DFT results

Q: What does rVV10 give for In4TeSe2S (space group Pm)?
A: The formation energy is -0.46 eV/atom.

Q: What does DFT (PBEsol) give for CuPtTa (space group P-6m2) (remark: without LO-TO splitting)?
A: The highest zone-center phonon is 254 cm-1.

Q: What does hybrid DFT (HSE06) give for CuIrCaSi2 (space group I-4m2)?
A: The density of states within about 0.2 eV of the Fermi level is 0.313 states/eV per atom, the shear modulus (Hill average) is 59.78 GPa, the Young's modulus (Hill average) is 154.3 GPa, the elastic constant C11 is 207.6 GPa, the elastic constant C12 is 72.05 GPa and the elastic constant C13 is 86.66 GPa.

Task: estimate the r2SCAN+SOC result for AgNb2 (space group C2/m).
Answer: volume 17.6 Å³/atom

Task: estimate the DFT (PBEsol) result for SrGaB2S2O4 (space group P-1).
Answer: density of states within about 0.4 eV of the Fermi level 0.082 states/eV per atom, shear modulus (Hill average) 41.08 GPa, Young's modulus (Hill average) 105.9 GPa, highest zone-centre vibration of the computed cell 1383 cm⁻¹, Poisson's ratio (Hill average) 0.289 and longitudinal speed of sound in a polycrystal 6.074 km/s

Q: What does DFT (PBEsol) give for ferroelectric LiNbO3 (space group R3c) (+1.2% shear strain between [0001] and [1-100])?
A: The static dielectric constant is 38.5.
When unstrained LiNbO3 (R3c) is measured, the static permittivity is 28 (single crystal, along polar axis).

Q: What does TM give for Bi2GeO5 (space group Cmc2_1) (biaxially strained by +0.75% in the (100) plane)?
A: The calculated band gap is 2.50 eV.
When Bi2GeO5 (orthorhombic, Cmc21) is measured, the optical gap is 3.35 eV (powder, nanostructure, from absorption edge near 370 nm, nanosheet microflowers, UV-vis diffuse reflectance).

Q: What does hybrid DFT (HSE06) give for rhombohedral bismuth ferrite (biaxially strained by -2% in the (0001) plane)?
A: The magnetic moment is 0.00 μB/atom.
When BiFeO3 (perovskite) is measured, the saturation moment per atom is 0.01 μB (in a saturating field, 5 K, weak ferromagnetism of canted antiferromagnet, epitaxial film, SQUID magnetometry).

Task: estimate the DFT (r2SCAN) result for AuRhSe2 (space group R-3m).
Answer: volume 22.0 Å³/atom

Task: estimate the DFT (PBEsol) result for hexagonal close-packed ruthenium.
Answer: elastic constant C13 190.2 GPa, elastic constant C33 719.3 GPa, elastic constant C44 209.8 GPa, Poisson's ratio (Hill average) 0.239, longitudinal speed of sound in a polycrystal 7.143 km/s and transverse speed of sound in a polycrystal 4.184 km/s
In the lab, it shows a C13 of 168.2 GPa (hcp), a C33 of 624 GPa (hexagonal, single crystal, 298 K), a C44 of 189.2 GPa (hexagonal, single crystal, 293 K, ultrasonic), a Poisson's ratio of 0.25 (hcp), a longitudinal speed of sound of 6530 m/s (hcp, 293 K) and a transverse speed of sound of 3740 m/s (hcp).

Task: estimate the EAM (force field) result for Au3Ti (space group Pm-3m).
Answer: volume 17.5 Å³/atom

Q: What does DFT (PBEsol) give for zirconium germanate (ZrGeO4) (space group I4_1/amd)?
A: The electron effective mass is 0.58 m_e.

Task: estimate the hybrid DFT (HSE06) result for InY3N (space group Pm-3m) (remark: doubtful: it includes the strain energy of another functional's geometry).
Answer: formation energy -1.16 eV/atom

Q: What does DFT (r2SCAN) give for SbAsP6 (space group R3) (remark: doubtful)?
A: The static dielectric constant is 17.4.

Q: What does DFT-LDA give for AlGa4N5 (space group I-4)?
A: The electron effective mass is 0.21 m_e.

Task: estimate the DFT (r2SCAN) result for PdRb2SeS (space group C2/m).
Answer: formation energy -1.06 eV/atom

Task: estimate the DFT-LDA result for VAlGaInAs4 (space group Pm).
Answer: magnetic moment 0.25 μB/atom

Q: What does rev-vdW-DF2 give for ZnMoTi2 (space group Fm-3m)?
A: The density of states within about 0.2 eV of the Fermi level is 1.025 states/eV per atom and the mean Fermi velocity is 2.929 10⁵ m/s.

Task: estimate the PET-OMAD-S (machine-learned potential) result for SnPb2S3 (space group P-3m1) (remark: without LO-TO splitting).
Answer: highest zone-center phonon 218 cm-1

Task: estimate the PBEsol+DMFT result for Re3CuV4As4 (space group I4mm).
Answer: calculated band gap 0.00 eV

Task: estimate the SCAN result for stishovite (silica) (space group P4_2/mnm) ([100] axis strained by -3%, remaining dimensions unchanged).
Answer: energy relative to the unstrained cell 11.03 meV/atom and uniaxial stress, positive in tension -14.92 GPa

Task: estimate the DFT (PBEsol) result for HfIrAgSn (space group I-4m2).
Answer: volume 17.7 Å³/atom

Q: What does WC give for Rb2PtS2 (space group Immm)?
A: The formation energy is -1.05 eV/atom.

Task: estimate the SevenNet-l3i5+D3(BJ) (machine-learned potential) result for Zn2Li2RbCsO4 (space group C222).
Answer: bulk modulus 54 GPa

Q: What does DFT-LDA give for MgCaSrAsSb (space group Cmc2_1)?
A: The volume is 27.8 Å³/atom.

Q: What does optB86b-vdW give for Sn3Hf2S10 (space group P-3m1)?
A: The electron effective mass is 0.53 m_e.

Task: estimate the DFT (PBEsol) result for RbNaMg2As2 (space group P4mm).
Answer: elastic constant C13 14.69 GPa, elastic constant C33 22.43 GPa, elastic constant C44 9.34 GPa, Poisson's ratio (Hill average) 0.244, longitudinal speed of sound in a polycrystal 3.623 km/s and transverse speed of sound in a polycrystal 2.108 km/s

Q: What does hybrid DFT (HSE06) give for Ti2ZrHfAs2 (space group I4mm)?
A: The volume is 17.3 Å³/atom.

Q: What does DFT (PBEsol) give for Cd3MgS4 (space group P-43m) (remark: without LO-TO splitting)?
A: The highest zone-center phonon is 330 cm-1.

Q: What does PET-OMat-S+D3(BJ) (machine-learned potential) give for Bi2S2Te (space group C2/m) (uniaxial strain ∥ [100]: +1.5%) (remark: without LO-TO splitting)?
A: The highest zone-center phonon is 220 cm-1.

Task: estimate the DFT-LDA result for At2Cl (space group C2).
Answer: shear modulus (Hill average) 5.85 GPa, Young's modulus (Hill average) 15.57 GPa and Poisson's ratio (Hill average) 0.331

Q: What does AK13 give for Sc2SiGeO7 (space group Cm) (biaxially strained by -1.5% in the (001) plane)?
A: The mean electronic relative permittivity is 3.368 and the long-wavelength refractive index (mean over directions) is 1.835.